First-principles data

formula; symmetry; case; theory; remark; result; experiment
NiAl; P213; (001) surface, 4.6 Å film; DFT-PBE; -; DOS near EF (about ±0.2 eV) 0.574 states/eV per atom; -
B2NP; R3m; -; PET-OMat-S (machine-learned potential); -; "G_VRH 186.5 GPa; E_VRH 434.5 GPa; elastic stiffness constant C11 431.1 GPa; elastic stiffness constant C12 83.31 GPa; elastic stiffness constant C13 87.01 GPa; elastic stiffness constant C33 587.6 GPa"; -
PbMg3Se2Te2; R3m; substitutional Cu impurity at the Mg site (site 1 of 3), sublattice concentration 1/12; DFT-PBE; doubtful: the moment doesn't fit the electron count, so bands are partly filled on this k-mesh; "computed largest energy gap near the Fermi level 0.496 eV; computed gap between the highest occupied and lowest unoccupied levels 0.000 eV"; -
ordered W0.25Mo0.75Te2; P-6m2; neutral Te vacancy defect (site 1 of 4), supercell of 36 atoms; DFT-r2SCAN; -; "total magnetic moment per cell 2 μ_B; highest spin moment of any atom 0.621 μ_B"; -
AlHfZrNbO8; I-4; -; SevenNet-l3i5 (machine-learned potential); -; enthalpy of formation -3.05 eV per atom; -
nickel oxide NiO; Fm-3m; -; DFT-PBEsol; -; "ρ 7.144 g cm⁻³; mean nearest-neighbour distance 2.055 Å; average distance from Ni to its 6 nearest neighbors 2.055 Å"; density = 6.72 g/cm³ (298 K)
Mo3WSi8; Immm; (010) surface, 11.7 Å film; DFT-PBEsol; -; work function 4.48 eV; -
ordered W0.5Mo0.5Si2(100) surface; C2/m; 11.7 Å slab; DFT-PBEsol; -; DOS near EF (about ±0.2 eV) 0.417 states/eV per atom; -
Mg-Li-Bi compound MgLiBi; F-43m; (110)-oriented surface, 11.4 Å slab; PBE+D3(BJ); doubtful; DOS near EF (about ±0.2 eV) 0.129 states/eV per atom; -
ordered Sn0.5Ge0.5Se; Pmc21; ultrathin sheet, 2 monolayers; DFT (LDA); doubtful; ionization potential 4.31 eV; -
LaSi2NbO8; I-4m2; (100) surface, 10.3 Å film; DFT-PBEsol; -; ionization potential 6.97 eV; -
La-Ga compound LaGa2; P6/mmm; (10-11)-oriented surface, 5.7 Å slab; DFT (LDA); doubtful; DOS near EF (about ±0.2 eV) 0.321 states/eV per atom; -
Ir-In-Bi compound IrInBi; F-43m; -; vdW-DF-C09; -; DOS near EF (about ±0.4 eV) 0.470 states/eV per atom; -
Cr; Im-3m; (111) surface, 7.3 Å film; AM05; doubtful: it includes the strain energy of another functional's geometry; specific surface energy 4.08 J/m2; Cr (Im-3m): mean surface energy = 2.3 J/m² (at the melting point)
lutetium fluoride LuF3; P-3m1; (11-20)-oriented surface, 7.7 Å slab; DFT-r2SCAN; -; conduction band minimum below the vacuum level 1.73 eV; -
lithium copper sulfide LiCuS2; Pnnm; (100)-oriented surface, 11.7 Å slab; DFT-PBEsol; -; conduction band minimum below the vacuum level 5.25 eV; -